We ran PBEsol on HSE06 geometries on the Hf–Zr complex (Hf_Al–Zr_Al) in 2H-AlN (charge +1, spin 1/2, about C1 symmetry, nucleus: Al with 4 N at 1.86 to 1.90 Å, 3.15 Å from the atom with the most spin) and found that its quadrupole coupling eQVzz/h of ²⁷Al is -3.97 MHz and its net spin on the atom (in its Voronoi cell) is 0.004 electrons.
When the aqueous reaction NH2OH + H16Si10 (SMILES [SiH2]1[SiH]2[SiH2][SiH]3[SiH2][SiH]1[SiH2][SiH]([SiH2]2)[SiH2]3) → H17NOSi10 (SMILES NO[Si]12[SiH2][SiH]3[SiH2][SiH]([SiH2][SiH]([SiH2]3)[SiH2]1)[SiH2]2) + H2 (undissociated solutes at 1 mol L⁻¹ in pure water, no explicit solvent molecules) is calculated with LC-ωPBE-D3(BJ)/SMD//B3LYP-D4 (remark: checked against only a few measurements), the Gibbs energy of reaction at 25 °C is -24.5 kJ/mol.
We ran r2SCAN meta-GGA on an O atom (neighbours In at 2.10 Å (which has 6 O), In at 2.14 Å (5 O), In at 2.15 Å (6 O); 2.86 Å from the defect) at interstitial H (charge -1; as H on metal; nearest metals Zn at 1.6 Å, In at 1.9 Å, Zn at 2.2 Å, In at 3.2 Å and In at 3.2 Å) in amorphous indium zinc oxide with an atomic In:Zn ratio of 1:1 (remark: not checked against measurements; a learned potential made the glass; usually not the lowest form at this charge; without the cell's charged background, about 0.2 eV higher per unit of positive charge; with the core hole its sign may differ) and found that its initial-state O 1s binding-energy shift (relative to its element's mean in the defect-free film) is -0.35 eV and its initial-state O 1s binding-energy shift (relative to the same atom without the defect) is -0.36 eV.
When an O-vacancy complex (O_C–V_C) in diamond (C) (charge +1, spin 1/2, about Cs symmetry, nucleus: C with 3 C at 1.49 to 1.51 Å, 2.66 Å from the atom with the most spin) is calculated with r2SCAN on HSE06 geometries (remark: may be spin-contaminated; in a test radical the isotropic part was over 25% off the all-electron value), the isotropic ¹³C hyperfine coupling a is -160 MHz and the axial ¹³C hyperfine coupling b (A∥ = a + 2b) is -44.5 MHz.
When an Au interstitial in wurtzite GaN (charge 0, spin 1/2, about C1 symmetry, nucleus: Ga with 2 N at 1.90 to 1.91 Å, 1 Au at 2.29 Å and 3 Ga at 2.50 to 2.72 Å, part of the defect and with the most spin) is calculated with PBEsol on HSE06 geometries, the quadrupole coupling eQVzz/h of ⁶⁹Ga is -41.5 MHz and the net spin on the atom (in its Voronoi cell) is 0.333 electrons.
When Br-substituted rutile SnO2(110) (initially bare, 0.8 O/nm² replaced, 2 Br per O) (lateral cell area of 1.29 nm²) is calculated with r2SCAN+rVV10 (remark: sensitive to the slab's thickness), the mean Bader charge before the modification (surface Sn bonded to 1 Br of the added atoms) is 2.55 e, the mean Bader charge after the modification (surface Sn bonded to 1 Br of the added atoms) is 2.47 e, the mean length of the intact back bonds to O before the modification (surface Sn bonded to 1 Br of the added atoms) is 2.081 Å and the mean length of the intact back bonds to O after the modification (surface Sn bonded to 1 Br of the added atoms) is 2.073 Å.
When a-In-Ga-Zn-O (In:Ga:Zn = 3:1:2) containing an H_i defect (E_F − E_CBM = 0, Δμ = 0 with respect to ½H2) is calculated with r2SCAN meta-GGA (remark: a learned potential made the glass; the activation energy is too high, to judge by measurements), the standard deviation over samples of the lowest formation energy plus long-range migration barrier (charge +1) is 0.12 eV.
When the gas-phase ligand-exchange reaction Ni(acac)2 + SiCl4 → Ni(acac)Cl + SiCl3OC(CH3)(CHC(CH3)(O)) (acac: acetylacetonate) is calculated with PBE0-D3(BJ)//ωB97X-D3(BJ) (remark: not checked against measurements; a ground state's spin is unsure), the reaction enthalpy at 298 K is 48.7 kJ/mol.
When a Ga atom (neighbours O at 1.83, 1.90 and 1.93 Å; H at 1.54 Å; nearest metal Zn at 2.82 Å; 1.54 Å from the defect) at an O vacancy holding one H (charge +1; as H on metal; the missing O was bonded to 1 In and 2 Ga; nearest metals Ga at 1.7 Å, In at 2.7 Å, Ga at 2.9 Å, Ga at 3.0 Å and Zn at 3.1 Å) in non-crystalline In–Ga–Zn oxide with [In]:[Ga]:[Zn] = 1:2:1 is calculated with r2SCAN meta-GGA (remark: such values missed their lab check; a learned potential made the glass), the quadrupole coupling C_Q of ⁷¹Ga is -32.7 MHz and the field-gradient asymmetry η is 0.60.
We ran r2SCAN on HSE06 geometries on substitutional Mg in alpha-Ge (at the measured lattice, charge -1, spin 1/2, about Cs symmetry, nucleus: Mg with 4 Ge at 2.51 to 2.57 Å, part of the defect, 2.57 Å from the atom with the most spin) (remark: not fully relaxed; probably depends on the cell's size; sensitive to the k-mesh) and found that its quadrupole coupling eQVzz/h of ²⁵Mg is 4.43 MHz and its net spin on the atom (in its Voronoi cell) is 0.060 electrons.
We ran B3LYP-D4/C-PCM on the second intermediate in the aqueous cleavage of the Si-Si bond of SiH(SiH3)F-SiH3 (a cluster model of silicon) by water (helped by H3PO4) (3 further explicit waters, etchant at 1 mol/L, associative path; at this point: with the bond broken and a new group on the center) and found that its Si-Si distance (bond to the leaving group) is 4.123 Å, its Si-O distance (new bond) is 1.644 Å and its angle between the new bond and the bond to the leaving group is 44 degrees.
When Ti(NMe2)4 adsorbed on hydroxylated β-Ga2O3(010), with 5.8 terminal OH and 5.8 bridging OH per nm² (coverage 0.73 per nm², intact) is calculated with r2SCAN+rVV10 (remark: partly dissociated, with a bond stretched by over 18%; at best metastable, as a reacted form is lower in r2SCAN+rVV10), the shortest bond from adsorbate Ti to surface O is 2.10 Å, the shortest bond from adsorbate N to surface Ga is 2.04 Å, the largest change in Ti-N bond length on adsorption is 0.415 Å, the largest change in C-N bond length on adsorption is 0.023 Å and the largest change in C-H bond length on adsorption is -0.011 Å.
When Ce substituting for Zn in wurtzite ZnO (+2 charge state, 1 × 10²⁰ defects per cm³, excluding scattering by free carriers, isotropic average) is calculated with PBEsol (partly with r2SCAN force constants) + T-matrix and Boltzmann transport (remark: the same calculation in r2SCAN missed its lab check on dopants that give free carriers; the defect's scattering is probably a little low), the reduction of the lattice thermal conductivity at 300 K is 53 % and the added thermal resistivity at 300 K is 24 m K/kW.
We ran r2SCAN+rVV10 on an F atom (in BF2; bonded to B, and to Hf of the surface) of reacted BF3 (split into BF2 (on Hf and O) and F (on Hf)) on bare monoclinic HfO2(001) (coverage 0.95 per nm²) (remark: the surface is metastable, as it has a lower form; other products may be lower) and found that its bond length F-B is 1.55 Å, its bond length F-Hf (to the surface) is 2.12 Å and its height above the adsorbate-free surface's top heavy atom is 0.5 Å.
When an O atom (bonded to 1 Ga and 3 Zn; to 3 Zn without the defect; 3.88 Å from the defect) at interstitial H (charge -1; as a hydroxyl; nearest metals Zn at 2.3 Å, Zn at 2.4 Å, Zn at 2.5 Å, Ga at 2.5 Å and Zn at 2.7 Å) in amorphous Ga-Zn oxide (Ga:Zn = 1:5) is calculated with r2SCAN meta-GGA (remark: not checked against measurements; a learned potential made the glass; metals trap two of the electrons, and in HSE06 such forms are almost never as stable as charge +1; includes a lasting rearrangement of the glass; without the cell's charged background, about 0.2 eV higher per unit of positive charge; with the core hole its sign may differ), the initial-state O 1s binding-energy shift (relative to its element's mean in the defect-free film) is -0.09 eV and the initial-state O 1s binding-energy shift (relative to the same atom without the defect) is 0.10 eV.
We ran r2SCAN+rVV10 on the etch step (*O)SiF3 + HF(g) + HF(g) → *OH + HF(g) + SiF4(g) (HF breaking the last Si-O back bond, with a second HF as the proton's relay; once the site has reacted with 2 HF) on amorphous SiO2 with 1.4 free OH per nm² (at the Si that starts bonded to F at 1.56, F at 1.57, F at 1.58 and O at 1.59 Å, whose 1.59 Å bond breaks, 1.45 nm² cell) (remark: this method missed its lab check on barriers; a lower path may exist; one patch of a glass that a learned potential made; one site of one small amorphous model; the barrier may be largely the molecule's release from another site; the surface is metastable, as it has a lower form) and found that its activation barrier (from the adsorbed state) is 1.37 eV, its transition-state energy (relative to the separated reactants) is -0.02 eV and its reverse barrier (from the adsorbed products) is 1.07 eV.
When the reaction ScCp3(g) + 5/4 SiH3Cl(g) → ScSi(s) + 3 CpH(g) + 1/4 SiHCl3(g) + 1/2 HCl(g) is calculated with optB88-vdW//rev-vdW-DF2 (remark: this method missed its lab check, putting depositions too far uphill), the electronic reaction energy is 1.95 eV, the reaction free energy with each gas at 1 bar (200 °C) is 0.90 eV, the reaction free energy with each gas at 1 bar (300 °C) is 0.66 eV and the reaction free energy with each gas at 1 bar (400 °C) is 0.44 eV.
When the reaction Ru(dmbd)(CO)3* → Ru(dmbd)(CO)2* + CO* on Al-terminated RuAl(100) precovered with 22.3 Ru per nm² (1.61 nm² cell, dmbd: 2,3-dimethylbutadiene) is calculated with harmonic transition-state theory on r2SCAN+rVV10//rev-vdW-DF2 (remark: the same calculation in rev-vdW-DF2 missed its lab check on clean surfaces' barriers; may include the slab's own magnetism; an adsorbed state may be short-lived; it may split as it lands; the search may have missed a lower arrangement of the layer; may be too fast, as any rise to the separated fragments isn't counted), the log10 of the forward rate constant in s⁻¹ (200 °C) is 11.9, the log10 of the forward rate constant in s⁻¹ (300 °C) is 12.1 and the log10 of the forward rate constant in s⁻¹ (400 °C) is 12.3.
We ran LAK ΔSCF on r2SCAN geometries on an added C atom (bonded to 1 Ta at 1.82 Å and 2 Al at 1.94 to 2.10 Å; 2.1 Å into the amorphous Al2O3 from the electrode's outer plane) at C on O's site (2.1 Å into the amorphous Al2O3 from the electrode's outer plane) in a stack of amorphous Al2O3 capacitor with TaN(001) electrodes and 4.8 excess O atoms per nm² (remark: atoms' shifts narrowly missed their lab check; one small model of the interface; the stack has a lower, rebuilt form; the oxide's binding energies are probably too high) and found that its core-level C 1s binding energy (from the Fermi level, calibrated to one measured line) is 280.72 eV.
We ran DFT (PBEsol) on randomly placed Ru atoms on Ni sites in NiAl in Pm-3m (6.1 per 100 lattice sites, or 12% of the Ni sites) and found that its typical distance from Ru to the nearest Ru is 3.69 Å, its typical distance from Ru to the nearest Ni is 2.85 Å, its typical distance from Ru to the nearest Al is 2.50 Å, its typical distance from Ni to the nearest Ni is 2.84 Å, its typical distance from Ni to the nearest Al is 2.46 Å and its typical distance from Al to the nearest Al is 2.83 Å.
We ran ωB97X-D3(BJ) on the bimolecular gas-phase O-transfer step from Rh(CH2CHCH2)(CO)2 + N2O to RhO(CH2CHCH2)(CO)2 + N2 and found that its activation entropy at 298 K and 1 bar (from separated reactants, singlet path) is -130.0 J/(mol K) and its zero-point contribution to the activation enthalpy (from separated reactants, singlet path) is -7.5 kJ/mol.
When InAlP2 (P-4m2) with Mg on 12.5% of the Al sites (1.4×10²¹ cm⁻³) (ordered alloy, periodic array of neutral dopants, at the undoped r2SCAN lattice, no spin-orbit coupling) is calculated with HSE06 on r2SCAN geometries (remark: not checked against measurements), the Fermi level below the valence band edge (undoped host with as many holes in rigid bands) is 0.306 eV and the density of states at the Fermi level (undoped host with as many holes in rigid bands) is 9e+21 per eV per cm³.
We ran rev-vdW-DF2 on the reaction cyclo[C(O)CHCHCHCHCH]* → cyclo[CCHCHCHCHCH]* + O* on Rh(100) and found that its O-C distance in the transition state (breaking bond) is 2.17 Å, its magnitude of the transition state's imaginary frequency (rigid slab) is 240 cm-1, its net Bader charge on the adsorbate in the transition state is -0.79 e and its zero-point correction to the forward barrier is -0.07 eV.
When gaseous Ti(OMe)4(AsH3)⁻ (doublet, in loosely held pieces, anion of: (arsine)tetramethoxotitanium) is calculated with ωB97X-D3(BJ), the shortest Ti-O distance is 1.909 Å and the Ti-As distance is 4.024 Å.
We ran ωB97M-V/SMD//B3LYP-D4 with no outer waters on [Zr(C5H7O2)(OH)(H2O)4]²⁺(aq) + C5H8O2(aq) ⇌ [Zr(C5H7O2)2(H2O)4]²⁺(aq) + H2O (ligand, in any protonation state: acetylacetonate) (remark: not checked against measurements, and ωB97M-V/SMD's mean absolute error on binding constants is 9.3 log units) and found that its log10 of the equilibrium constant at 25 °C is 5.6 and its standard Gibbs energy of reaction at 25 °C is -31.9 kJ/mol.
We ran LAK on r2SCAN geometries on an H atom (of a hydroxyl; nearest O at 0.977 and 2.07 Å; its O has Zn at 2.04 Å (which has 4 O), Zn at 2.06 Å (4 O), Zn at 2.09 Å (4 O)) at interstitial H (charge -1; as a hydroxyl; nearest metals Zn at 2.4 Å, Zn at 2.4 Å, Zn at 2.5 Å, Zn at 2.6 Å and Zn at 2.6 Å) in amorphous indium zinc oxide with an atomic In:Zn ratio of 1:5 (remark: such values missed their lab check, which had only other elements; a learned potential made the glass; it may ionize in a larger cell; metals trap two of the electrons, and in HSE06 such forms are almost never as stable as charge +1; includes a lasting rearrangement of the glass) and found that its quadrupole coupling C_Q of ²H is 0.258 MHz and its field-gradient asymmetry η is 0.01.
When the reaction Si-O + NH3 → Si-NH2 + H-O of one molecule with one Si-O bond in amorphous Hf2Si2O5N2 network (at one 1.61 Å bond picked for a low product, with the attacked Si bonded to 3 O and 1 N, and the leaving O to 1 Si and 1 Hf at an angle of 97° to the bond, at the transition state) is calculated with r2SCAN+rVV10 (remark: a learned potential made the glass; the highest of 2 saddles), the imaginary wavenumber with the rest of the glass held still is 1018 cm-1, the distance from the attacked Si to the leaving O is 1.87 Å, the distance from the attacked Si to the molecule's N is 1.85 Å, the distance from the molecule's N to the transferred H is 1.29 Å and the distance from the leaving O to the transferred H is 1.18 Å.
We ran DFT (PBEsol) on Co in the Σ5 (001) twist grain boundary of FCC Ir (one solute per 0.74 nm² of boundary area) (remark: the same calculation in r2SCAN missed its lab check) and found that its segregation energy from a substitutional site in bulk Ir (negative if bound) (most stable site) is -0.23 eV.
We ran PBEsol ΔSCF on r2SCAN+rVV10 geometries on a C atom (bonded to 3 H and Al) of intact adsorbed AlMe2(OiPr) on TaN(100) (cubic, clean, distorted) (adsorbate coverage of 0.65 per nm²) (remark: its lab check passed, but had no case like this; the thin slab distorts; the surface is metastable, as it has a lower form; the slab is probably too thin, so it may be 0.4 eV off; the hole is probably overscreened in this small cell) and found that its core-level C 1s binding energy (from the Fermi level, calibrated to one measured line) is 284.68 eV.
We ran ωB97X-D3(BJ) on the precursor complex in the gas-phase ligand metathesis of NbH2Cl3 with BH3 giving NbH3Cl2 and BH2Cl (singlet state) and found that its B-Cl distance (bond that the reaction forms) is 3.38 Å and its B-Cl Mayer bond order (bond that the reaction forms) is 0.00.
When the reaction Al(CH3O)Cl* → AlCl* + CH3O* on Al-terminated D023-ZrAl3(110) is calculated with harmonic transition-state theory on rev-vdW-DF2 (remark: this method missed its lab check on barriers), the log10 of the forward rate constant in s⁻¹ (200 °C) is 5.1, the log10 of the forward rate constant in s⁻¹ (300 °C) is 6.3, the log10 of the forward rate constant in s⁻¹ (400 °C) is 7.2 and the log10 of the backward rate constant in s⁻¹ (300 °C, per site at unit coverages) is 9.2.
We ran HSE06-D3(BJ)//r2SCAN+rVV10 on the reaction Al* + 3 F* + 3 SiBr4(g) → Al vacancy + AlBr3(g) + 3 SiFBr3(g) at a top Al atom (originally bonded to 5 F) on α-AlF3(11-20) (1.39 nm² cell) (remark: r2SCAN+rVV10 missed its lab check on which materials etch) and found that its overall reaction energy per atom removed is 3.08 eV.